DFT results

RbK3Na4S4 (space group No. 107)
functional: AM05
energy of mixing from KNaS and RbNaS in the P4/nmm structure: 2.096 meV/atom